At the r2SCAN level, NiPdRuSi6 (Imm2) shows a theoretical density of 5.534 g/cm3, an average nearest-neighbor distance of 2.362 Å, an a-axis lattice constant of 3.873 Å, a lattice parameter b of 5.703 Å, a c lattice constant of 11.81 Å and an average distance from the Ru site to its 8 nearest neighbors of 2.436 Å.
According to PBEsol, NbMnAs2 (P-3m1) (-1% biaxial strain in the (0001) plane) has a computed E_gap of 0.00 eV.